Relaxed structures from a DFT study of interstitial O near the interface of amorphous HfO2 on amorphous InGa3Zn2O8

They can include metastable forms and reference structures, such as a clean host or a free molecule. Learned potentials proposed many of the starting structures, and made any amorphous part.

A periodic cell (Ga30Hf40In10O161Zn20, charge -1, net moment 1 μB), relaxed in r2SCAN:
261
Lattice="11 0 0 0 11 0 0 0 25.96" pbc="T T T"
O 8.283 1.452 0.003
O 6.17 8.425 0.039
Ga 0.881 4.784 0.116
O 0.646 1.323 0.461
Ga 1.801 9.398 0.528
O 4.498 5.713 0.74
O 4.314 10.994 0.696
O 0.464 8.125 0.838
O 10.277 5.819 0.881
O 3.407 8.452 0.902
Zn 4.813 1.881 1.034
In 9.822 2.471 1.116
O 7.746 9.932 1.252
O 1.819 5.515 1.611
O 7.193 5.845 1.645
Zn 7.338 0.817 1.678
Zn 7.084 7.961 1.747
In 9.823 9.801 1.79
Zn 5.715 4.577 2.041
O 1.097 10.362 1.973
Ga 4.521 9.757 2.093
Ga 1.438 1.29 2.179
O 3.188 2.026 2.218
O 6.235 2.637 2.167
Ga 0.505 6.767 2.217
O 9.012 7.755 2.331
O 0.624 3.054 2.402
O 9.359 0.851 2.475
Ga 8.885 5.629 2.519
In 3.453 6.763 2.455
O 8.932 3.741 2.569
Zn 2.627 3.856 2.68
O 5.231 8.062 2.847
O 5.808 0.049 2.963
O 1.706 7.825 3.148
O 4.236 4.92 3.372
O 10.585 5.818 3.527
O 3.384 10.137 3.512
Zn 7.569 2.867 3.621
Zn 4.076 0.992 3.732
Ga 1.529 9.633 3.732
Ga 0.149 4.092 3.886
O 10.306 9.629 3.962
O 1.179 0.761 4.085
O 8.16 6.053 4.279
In 10.08 0.783 4.497
In 9.052 7.956 4.478
Ga 6.753 10.655 4.47
O 1.888 4.31 4.555
Ga 5.424 7.894 4.712
O 7.086 8.887 4.697
O 8.012 0.989 4.936
O 3.469 6.931 4.889
O 10.245 2.974 5.032
O 6.61 3.561 5.102
Ga 3.455 5.078 5.156
O 3.671 1.984 5.272
Ga 7.198 5.202 5.544
O 1.603 9.317 5.591
O 5.878 6.448 5.719
O 5.841 0.258 5.956
In 1.884 1.278 6.028
Zn 5.044 2.935 6.159
Ga 2.753 8.045 6.151
O 4.563 8.716 6.36
O 10.79 0.336 6.547
O 9.71 7.922 6.452
Zn 0.004 9.326 6.694
Ga 7.411 1.144 6.759
Ga 10.416 3.425 6.802
O 4.05 4.555 6.837
Ga 4.72 10.415 7.119
O 1.023 2.672 7.326
O 7.903 5.226 7.274
O 10.502 5.176 7.287
O 3.001 0.033 7.398
Zn 5.632 7.244 7.418
O 9.044 2.343 7.545
O 6.261 2.348 7.574
Ga 9.069 6.659 7.628
O 1.996 7.482 7.727
O 8.265 10.772 7.754
Ga 9.877 0.648 8.179
O 7.36 7.689 8.238
Zn 0.877 5.93 8.284
O 5.739 10.475 8.63
In 7.649 3.635 8.664
O 0.36 9.848 8.665
Ga 4.166 4.707 8.773
O 4.492 6.694 8.88
Ga 7.385 9.466 8.863
Ga 2.166 10.375 8.915
Zn 1.734 2.702 9.04
Zn 5.378 1.605 9.206
O 3.721 2.93 9.184
O 10.149 6.938 9.211
Ga 2.803 7.439 9.475
O 5.97 4.673 9.571
O 2.316 5.521 9.599
O 3.426 9.223 9.614
O 1.907 0.823 9.972
O 9.847 1.021 9.997
Ga 10.668 8.73 10.026
O 7.122 2.083 10.063
O 8.884 9.353 10.123
In 6.252 6.685 10.208
O 8.817 4.202 10.426
O 6.34 8.87 10.496
O 1.29 7.894 10.62
Ga 9.488 5.913 10.682
Ga 4.803 9.962 10.738
O 4.736 0.787 10.812
O 1.072 3.207 10.762
Ga 8.264 0.979 10.998
Zn 0.429 0.479 11.102
O 8.08 6.903 11.197
In 3.199 2.061 11.306
Ga 1.761 4.884 11.393
Zn 7.16 3.51 11.519
O 3.436 4.101 11.742
O 10.928 5.424 11.678
Ga 7.885 8.842 11.688
O 4.967 6.786 11.863
O 0.003 9.633 11.865
In 10.194 3.209 12.065
O 7.585 10.71 12.142
O 8.254 2.137 12.491
Ga 4.63 5.167 12.547
Ga 1.065 8.112 12.536
O 4.457 9.525 12.477
O 10.856 1.306 12.716
O 2.04 6.408 12.833
O 6.156 4.214 12.896
O 2.63 1.052 13.022
Zn 5.601 8.149 13.204
O 1.079 3.744 13.362
O 7.511 8.298 13.396
Zn 10.284 10.517 13.446
O 10.504 7.474 13.475
O 9.453 4.425 13.694
Zn 3.35 10.352 13.736
Hf 0.172 5.572 13.875
Hf 7.198 0.796 14.014
O 2.021 8.729 14.102
Hf 1.303 1.949 14.241
O 5.441 1.969 14.409
O 4.28 5.31 14.407
Zn 8.83 7.473 14.528
Hf 3.13 7.025 14.73
O 8.777 10.664 14.656
Hf 5.696 3.959 14.936
O 4.897 8.014 14.997
O 0.486 0.029 15.061
O 10.559 2.421 15.277
O 1.627 5.764 15.326
O 6.017 10.66 15.293
O 8.019 2.109 15.358
O 2.553 2.412 15.743
Hf 9.155 3.929 15.695
O 7.216 4.972 15.677
O 10.091 5.801 15.685
O 3.2 10.701 15.656
Hf 9.678 0.841 16.057
Hf 4.571 1.149 16.125
O 7.915 7.706 16.245
Hf 1.448 9.59 16.263
Hf 6.158 8.902 16.446
O 2.685 7.768 16.594
O 5.012 3.309 16.674
O 10.995 8.025 16.672
O 0.124 3.936 17.108
Hf 0.696 6.123 17.071
O 10.365 10.348 17.293
O 5.515 7.192 17.541
O 5.981 1.116 17.599
Hf 1.94 3.032 17.584
O 8.606 4.313 17.638
Hf 7.132 5.841 17.646
Hf 9.249 8.525 17.713
O 7.638 9.793 17.751
O 9.434 1.711 17.886
O 2.318 5.044 17.931
O 5.017 9.647 17.99
O 2.212 9.908 18.035
O 3.545 1.816 18.084
O 1.037 1.37 18.36
Hf 3.696 8.042 18.422
Hf 5.399 2.81 18.703
Hf 10.046 3.501 18.837
O 8.475 6.904 18.764
O 6.14 4.709 18.887
O 10.801 5.66 19.003
O 1.663 7.479 19.019
Hf 10.299 0.233 19.192
Hf 6.518 10.924 19.21
Hf 2.798 0.368 19.391
O 10.284 8.91 19.417
O 1.2 3.553 19.711
O 3.838 6.396 19.716
O 7.016 2.076 19.773
Hf 1.781 5.579 19.89
O 4.767 0.856 20.06
O 3.363 9.356 20.142
O 8.436 10.808 20.11
O 8.83 4.409 20.259
O 10.058 1.966 20.357
O 4.469 3.415 20.437
O 0.951 10.811 20.358
Hf 1.057 8.779 20.519
Hf 9.524 6.291 20.612
O 6.217 9.646 20.834
O 2.508 1.635 21.109
Hf 4.668 5.292 21.242
Hf 7.577 3.161 21.336
O 0.403 6.873 21.283
O 8.165 7.631 21.319
Hf 0.683 2.342 21.466
O 10.654 4.278 21.589
O 2.588 5.472 21.747
Hf 8.165 9.59 21.729
O 6.637 4.903 21.825
Hf 4.488 9.018 21.886
O 10.328 9.411 21.928
Hf 4.309 1.953 21.989
O 5.28 7.12 22.03
O 2.38 8.386 22.16
O 6.286 2.119 22.58
O 4.388 10.928 22.553
O 9.014 5.762 22.674
O 8.778 2.639 22.896
O 4.262 3.943 22.915
Hf 7.181 6.701 22.971
Hf 1.665 6.759 23.071
O 0.469 0.917 23.181
O 0.885 3.36 23.207
O 6.978 8.761 23.321
O 8.692 10.647 23.461
Hf 9.901 4.195 23.616
Hf 10.697 10.142 23.7
O 0.436 8.217 24.011
O 4.229 8.879 24.045
O 3.331 1.669 24.053
O 0.294 5.76 24.447
O 3.105 6.275 24.399
Hf 7.207 2.249 24.469
O 5.812 5.946 24.476
Hf 4.08 10.828 24.591
Hf 1.415 1.99 24.699
O 6.2 0.264 24.771
O 8.116 4.07 24.819
Hf 4.158 4.412 24.812
O 8.307 7.096 24.847
O 1.973 10.437 24.984
Hf 7.535 9.776 25.072
O 5.507 3.012 25.448
O 10.721 3.421 25.43
Hf 10.204 7.344 25.36
Hf 4.593 7.404 25.377
O 2.388 3.72 25.549
O 9.676 9.471 25.49
Zn 7.363 5.542 25.735

A periodic cell (Ga30Hf40In10O161Zn20, charge -1, net moment 1 μB), relaxed in r2SCAN:
261
Lattice="11 0 0 0 11 0 0 0 25.96" pbc="T T T"
Ga 0.911 4.827 0.198
O 0.576 1.295 0.376
Ga 1.865 9.313 0.502
O 4.327 10.986 0.634
O 4.558 5.683 0.664
O 0.611 7.983 0.787
O 3.515 8.432 0.799
Zn 4.803 1.86 0.992
In 9.697 2.429 1.049
O 10.317 5.802 0.977
O 7.703 9.88 1.375
O 1.864 5.466 1.69
O 7.215 5.834 1.746
Zn 7.082 7.904 1.74
Zn 7.295 0.799 1.75
In 9.807 9.793 1.835
O 1.062 10.315 1.913
Ga 4.526 9.713 2.008
Ga 1.396 1.266 2.102
O 6.229 2.621 2.138
Zn 5.708 4.567 2.067
O 3.162 1.992 2.161
Ga 0.551 6.745 2.283
In 3.522 6.752 2.27
O 9.082 7.735 2.331
O 0.606 3.004 2.378
O 9.341 0.849 2.459
O 8.918 3.703 2.554
Ga 8.944 5.595 2.551
Zn 2.659 3.809 2.693
O 5.248 8.038 2.823
O 5.791 0.036 2.966
O 1.776 7.826 3.128
O 4.249 4.916 3.351
O 3.391 10.119 3.428
Zn 7.559 2.86 3.609
O 10.64 5.766 3.58
Zn 4.063 0.964 3.67
Ga 1.565 9.628 3.695
Ga 0.203 4.035 3.88
O 1.192 0.718 4.043
O 10.29 9.629 3.987
O 8.226 6.021 4.314
In 10.097 0.78 4.486
In 9.039 7.95 4.486
Ga 6.747 10.616 4.461
O 1.935 4.219 4.574
Ga 5.4 7.837 4.683
O 7.074 8.848 4.694
O 8.03 0.943 4.927
O 3.494 6.906 4.892
O 10.266 2.939 5.027
O 6.62 3.538 5.096
Ga 3.486 5.062 5.134
O 3.711 1.914 5.25
Ga 7.226 5.172 5.549
O 1.636 9.31 5.566
O 5.905 6.414 5.706
O 5.881 0.221 5.971
In 1.914 1.233 5.995
Zn 5.066 2.882 6.148
Ga 2.767 8.021 6.132
O 9.746 7.895 6.447
O 4.58 8.685 6.35
O 10.826 0.318 6.542
Zn 0.024 9.315 6.651
Ga 7.461 1.094 6.75
Ga 10.457 3.386 6.795
O 4.085 4.51 6.818
Ga 4.747 10.374 7.109
O 1.069 2.637 7.304
O 10.546 5.134 7.288
O 7.947 5.18 7.274
O 3.035 0.007 7.39
Zn 5.674 7.235 7.394
O 6.319 2.311 7.559
O 9.101 2.303 7.561
Ga 9.127 6.61 7.608
O 2.031 7.439 7.712
O 8.324 10.745 7.772
Ga 9.941 0.614 8.199
O 7.417 7.642 8.215
Zn 0.934 5.879 8.272
O 0.394 9.821 8.648
O 5.787 10.402 8.612
In 7.699 3.591 8.666
Ga 4.217 4.657 8.749
Ga 7.454 9.413 8.845
O 4.554 6.651 8.863
Ga 2.202 10.331 8.896
Zn 1.779 2.652 9.011
O 3.776 2.863 9.137
Zn 5.465 1.534 9.165
O 10.21 6.897 9.199
Ga 2.864 7.386 9.439
O 6.014 4.615 9.565
O 2.38 5.46 9.581
O 3.471 9.176 9.577
O 1.95 0.773 9.965
O 9.915 1.001 10.033
Ga 10.727 8.689 10.007
O 7.178 2.04 10.075
O 8.951 9.325 10.121
In 6.324 6.631 10.178
O 8.868 4.15 10.433
O 6.432 8.82 10.468
O 1.35 7.834 10.583
Ga 9.559 5.862 10.661
Ga 4.882 9.891 10.671
O 4.838 0.714 10.771
O 1.147 3.144 10.753
Ga 8.308 0.922 11.004
Zn 0.495 0.442 11.142
In 3.312 2.001 11.206
O 8.151 6.849 11.166
Ga 1.856 4.816 11.398
Zn 7.215 3.465 11.544
O 3.549 4.029 11.685
O 10.981 5.321 11.667
Ga 7.957 8.796 11.676
O 0.097 9.601 11.837
O 5.082 6.697 11.86
In 10.276 3.133 12.009
O 7.675 10.673 12.193
O 4.565 9.401 12.397
O 8.348 2.097 12.487
Ga 4.722 5.083 12.534
Ga 1.163 8.038 12.48
O 10.977 1.279 12.818
O 2.113 6.312 12.796
O 2.806 0.926 12.917
O 6.225 4.128 12.964
Zn 5.704 8.061 13.202
O 1.279 3.711 13.33
O 10.604 7.425 13.388
O 7.612 8.231 13.368
Zn 10.386 10.376 13.467
Zn 3.473 10.217 13.643
O 9.707 4.201 13.784
Hf 0.249 5.529 13.842
O 2.143 8.618 14.027
Hf 7.397 0.795 14.076
Hf 1.561 1.932 14.094
O 4.297 5.263 14.38
Zn 8.929 7.474 14.55
O 5.718 2.025 14.702
Hf 3.184 6.957 14.749
O 8.913 10.674 14.705
Hf 5.728 4.021 15.042
O 4.929 7.961 14.975
O 0.515 10.75 15.054
O 8.457 2.132 15.313
O 1.648 5.68 15.337
O 6.129 10.622 15.288
O 3.03 2.429 15.485
O 3.322 10.567 15.54
O 7.323 5.067 15.569
O 10.053 5.977 15.577
O 0.4 2.158 15.754
Hf 9.121 4.083 15.778
Hf 9.922 0.833 16.094
Hf 4.595 1.003 16.126
O 7.957 7.943 16.162
Hf 1.591 9.475 16.201
Hf 6.147 8.872 16.467
O 2.689 7.677 16.635
O 10.988 8.124 16.75
O 5.403 3.926 17.019
O 10.926 4.131 16.997
Hf 0.652 6.211 17.03
Hf 1.8 2.976 17.139
O 5.5 7.163 17.528
O 10.029 10.4 17.508
O 5.922 1.181 17.637
O 8.45 4.279 17.69
Hf 6.869 5.621 17.801
Hf 9.118 8.51 17.779
O 3.469 1.913 17.908
O 9.49 1.852 17.855
O 1.975 10.326 17.862
O 2.089 4.809 17.981
O 4.892 9.686 17.968
O 7.44 9.68 17.973
O 0.963 1.907 18.607
Hf 3.795 8.03 18.594
O 8.241 6.852 18.685
Hf 5.277 2.85 18.813
Hf 10.063 3.651 18.877
O 10.755 5.8 18.882
O 1.77 7.565 19.123
Hf 10.033 0.454 19.252
O 3.7 5.887 19.274
Hf 6.401 10.956 19.288
Hf 2.638 0.555 19.372
O 6.158 4.734 19.409
O 10.149 8.459 19.57
O 6.93 2.081 19.788
Hf 1.697 5.607 19.928
O 4.622 0.975 20.002
O 3.109 9.601 20.104
O 8.859 4.551 20.23
O 8.368 10.799 20.155
O 4.678 7.478 20.34
O 0.706 10.89 20.253
O 0.656 3.931 20.384
O 9.791 2.116 20.454
O 4.276 3.49 20.48
Hf 9.457 6.519 20.46
Hf 0.986 8.839 20.559
O 2.349 1.718 21.129
O 6.168 9.805 21.056
Hf 7.607 3.298 21.246
Hf 4.756 5.422 21.165
O 0.398 6.808 21.296
O 8.017 7.665 21.336
Hf 0.506 2.272 21.538
O 2.72 5.729 21.678
O 6.646 4.971 21.925
Hf 4.361 9.001 21.852
Hf 8.131 9.616 21.858
Hf 4.212 2.049 22.007
O 10.274 9.465 21.987
O 2.27 8.462 22.182
O 6.231 2.168 22.491
O 9.189 5.687 22.459
O 4.162 10.992 22.48
O 5.277 7.186 22.688
O 8.68 2.86 22.923
O 4.238 4.03 22.898
Hf 7.32 6.621 23.035
O 0.474 3.462 23.144
Hf 1.63 6.768 23.085
O 0.42 0.929 23.23
O 8.683 10.812 23.529
O 7.456 8.628 23.604
Hf 10.676 10.153 23.789
Hf 9.67 4.373 23.913
O 3.175 1.771 24.012
O 0.334 8.191 23.993
O 4.217 9.006 23.997
Hf 7.151 2.098 24.362
O 3.108 6.292 24.403
O 5.957 5.72 24.544
O 0.351 5.775 24.53
Hf 3.936 10.902 24.52
O 6.083 0.245 24.605
Hf 1.268 2.16 24.674
Hf 4.177 4.383 24.815
O 8.577 6.328 24.773
O 1.899 10.339 24.944
Hf 4.772 7.372 25.012
O 8.151 3.717 25.206
Hf 7.521 9.95 25.21
O 5.468 2.892 25.364
Hf 10.214 7.326 25.424
O 10.723 3.482 25.537
O 2.353 3.768 25.523
O 9.627 9.382 25.554
O 8.176 1.126 25.908
Zn 7.279 5.271 25.899
O 6.288 8.354 25.929

A periodic cell (Ga30Hf40In10O161Zn20, charge -1, net moment 1 μB), relaxed in r2SCAN:
261
Lattice="11 0 0 0 11 0 0 0 25.96" pbc="T T T"
O 6.244 8.426 0.04
Ga 0.858 4.855 0.176
O 0.615 1.342 0.397
Ga 1.795 9.364 0.556
O 4.272 0.004 0.68
O 4.497 5.765 0.778
O 0.473 8.099 0.854
O 3.425 8.465 0.93
Zn 4.767 1.904 0.978
O 10.258 5.843 0.953
In 9.729 2.448 1.087
O 7.699 9.973 1.331
Zn 7.279 0.862 1.708
O 1.811 5.518 1.677
O 7.172 5.86 1.709
Zn 7.066 7.972 1.782
In 9.788 9.808 1.819
O 1.052 10.379 1.956
Ga 1.401 1.302 2.135
O 6.207 2.633 2.149
Zn 5.684 4.588 2.064
Ga 4.492 9.774 2.095
O 3.154 2.038 2.183
Ga 0.497 6.784 2.27
O 0.587 3.041 2.394
O 9.004 7.781 2.352
O 9.345 0.865 2.471
Ga 8.885 5.623 2.529
In 3.458 6.769 2.469
O 8.901 3.733 2.562
Zn 2.612 3.852 2.697
O 5.224 8.082 2.874
O 5.77 0.063 2.985
O 1.703 7.855 3.17
O 4.226 4.891 3.391
O 3.35 10.17 3.498
Zn 7.539 2.887 3.615
O 10.58 5.812 3.567
Zn 4.059 1.022 3.699
Ga 1.509 9.666 3.737
Ga 0.145 4.079 3.888
O 10.305 9.641 3.987
O 1.173 0.766 4.077
O 8.165 6.047 4.298
In 10.083 0.8 4.498
In 9.053 7.95 4.496
Ga 6.744 10.649 4.466
O 1.878 4.273 4.578
Ga 5.445 7.876 4.721
O 7.096 8.886 4.713
O 8.02 0.967 4.94
O 3.467 6.892 4.884
O 10.227 2.971 5.037
O 6.613 3.548 5.117
Ga 3.455 5.039 5.169
O 3.688 1.988 5.263
Ga 7.213 5.186 5.564
O 1.62 9.322 5.601
O 5.889 6.429 5.73
O 5.861 0.246 5.971
In 1.907 1.262 6.014
Ga 2.752 8.02 6.127
Zn 5.066 2.901 6.183
O 4.569 8.689 6.347
O 9.739 7.899 6.458
O 10.814 0.334 6.557
Zn 0.007 9.326 6.676
Ga 7.45 1.109 6.762
Ga 10.438 3.402 6.805
O 4.069 4.525 6.848
Ga 4.738 10.38 7.109
O 1.055 2.662 7.315
O 10.536 5.15 7.294
O 7.944 5.183 7.283
O 3.033 0.029 7.388
Zn 5.655 7.233 7.424
O 6.315 2.318 7.582
O 9.088 2.318 7.577
Ga 9.12 6.616 7.626
O 2.034 7.421 7.709
O 8.313 10.757 7.776
Ga 9.925 0.632 8.207
O 7.412 7.646 8.218
Zn 0.932 5.873 8.283
O 5.782 10.399 8.607
In 7.691 3.602 8.694
O 0.391 9.818 8.655
Ga 4.202 4.663 8.782
Ga 7.448 9.416 8.845
O 4.548 6.66 8.892
Ga 2.194 10.339 8.886
Zn 1.772 2.659 9.02
O 3.772 2.86 9.142
Zn 5.471 1.535 9.184
O 10.211 6.899 9.213
Ga 2.853 7.389 9.444
O 3.464 9.178 9.544
O 6.005 4.622 9.568
O 2.376 5.458 9.594
O 1.948 0.773 9.965
O 9.915 1.006 10.039
Ga 10.722 8.691 10.014
O 7.175 2.053 10.107
O 8.946 9.337 10.116
In 6.328 6.628 10.196
O 8.865 4.157 10.457
O 6.425 8.823 10.47
O 1.349 7.838 10.594
Ga 9.569 5.864 10.685
Ga 4.864 9.881 10.656
O 4.836 0.7 10.773
O 1.159 3.14 10.766
Ga 8.312 0.928 11.017
Zn 0.495 0.442 11.141
In 3.317 2.002 11.204
O 8.161 6.861 11.166
Ga 1.867 4.81 11.424
Zn 7.244 3.468 11.601
O 3.565 4.03 11.681
O 10.991 5.311 11.686
Ga 7.954 8.814 11.673
O 0.084 9.599 11.845
O 5.098 6.655 11.878
In 10.297 3.137 12.034
O 7.685 10.681 12.208
O 4.49 9.338 12.355
O 8.384 2.09 12.508
Ga 1.147 8.033 12.489
Ga 4.759 5.038 12.563
O 0.02 1.289 12.821
O 2.119 6.318 12.811
O 2.855 0.936 12.927
O 6.227 4.074 13.022
Zn 5.695 8.055 13.172
O 1.312 3.718 13.337
O 10.595 7.393 13.381
O 7.596 8.236 13.353
Zn 10.391 10.411 13.466
Zn 3.469 10.198 13.628
O 9.73 4.185 13.815
Hf 0.26 5.51 13.881
O 2.108 8.615 14.048
Hf 7.432 0.818 14.106
Hf 1.611 1.938 14.106
O 4.303 5.25 14.396
Zn 8.941 7.46 14.496
Hf 3.19 6.933 14.709
O 8.945 10.69 14.73
O 5.774 2.042 14.77
O 4.923 7.962 14.942
O 0.556 10.784 15.028
Hf 5.714 4.033 15.153
O 6.132 10.599 15.242
O 8.502 2.141 15.345
O 1.671 5.675 15.367
O 3.09 2.47 15.483
O 7.33 5.053 15.534
O 3.3 10.57 15.515
O 10.081 5.952 15.61
O 0.473 2.161 15.772
Hf 9.084 4.125 15.816
Hf 9.976 0.864 16.104
Hf 4.617 0.957 16.098
O 8.017 7.975 16.087
Hf 1.567 9.457 16.161
Hf 6.198 8.825 16.407
O 2.738 7.683 16.593
O 0.037 8.088 16.685
O 10.953 4.099 17.047
Hf 0.682 6.171 17.09
Hf 1.853 2.979 17.153
O 5.427 3.973 17.157
O 5.513 7.136 17.485
O 10.206 10.385 17.472
O 5.946 1.129 17.603
O 8.434 4.273 17.745
Hf 9.191 8.509 17.694
O 3.49 1.816 17.86
O 9.527 1.807 17.885
O 4.969 9.637 17.93
O 7.524 9.687 17.882
O 2.164 10.082 17.898
O 2.184 4.809 17.991
Hf 6.831 5.63 18.105
Hf 3.71 8.025 18.424
O 1.06 1.786 18.571
O 8.425 6.842 18.567
Hf 5.27 2.687 18.836
Hf 10.069 3.631 18.901
O 10.799 5.727 18.934
O 1.677 7.487 18.982
Hf 6.424 10.85 19.226
Hf 10.073 0.381 19.253
Hf 2.658 0.48 19.316
O 10.183 8.457 19.531
O 6.347 4.284 19.607
O 3.816 6.34 19.593
O 6.921 1.876 19.832
Hf 1.804 5.587 19.928
O 4.594 0.888 19.981
O 6.359 6.314 19.979
O 3.265 9.362 20.096
O 8.39 10.718 20.109
O 0.782 10.771 20.18
O 0.76 3.866 20.338
O 8.914 4.513 20.314
O 9.868 2.046 20.444
O 4.156 3.442 20.433
Hf 9.48 6.513 20.442
Hf 0.995 8.754 20.5
O 6.135 9.72 20.953
O 2.351 1.57 21.15
Hf 7.538 3.247 21.211
Hf 4.803 5.366 21.163
O 0.415 6.79 21.274
O 8.128 7.728 21.37
Hf 0.55 2.263 21.529
O 2.692 5.643 21.749
Hf 8.108 9.653 21.846
Hf 4.355 9.055 21.898
Hf 4.18 2.033 22.01
O 10.272 9.496 21.958
O 6.635 4.858 22.129
O 5.214 7.192 22.152
O 2.269 8.463 22.182
O 6.198 2.128 22.493
O 9.15 5.752 22.507
O 4.222 10.974 22.543
O 8.677 2.815 22.895
O 4.209 3.962 22.918
Hf 7.234 6.683 22.949
O 0.483 3.467 23.123
Hf 1.634 6.772 23.08
O 0.421 0.939 23.25
O 7.149 8.738 23.505
O 8.665 10.784 23.523
Hf 9.66 4.341 23.816
Hf 10.668 10.155 23.761
O 3.156 1.727 24.036
O 0.332 8.209 23.993
O 4.234 8.947 24.058
Hf 7.106 2.22 24.376
O 3.079 6.359 24.44
O 0.299 5.791 24.511
O 5.778 5.963 24.518
Hf 3.921 10.882 24.573
O 6.064 0.333 24.706
Hf 1.262 2.18 24.676
Hf 4.136 4.487 24.78
O 8.417 6.672 24.76
O 8.042 3.947 25.035
O 1.901 10.32 24.97
Hf 7.482 9.963 25.156
O 5.429 3.02 25.407
Hf 10.171 7.352 25.391
Hf 4.62 7.46 25.361
O 10.665 3.501 25.518
O 2.325 3.823 25.491
O 9.588 9.421 25.516
Zn 7.215 5.483 25.808
O 8.194 1.319 25.896
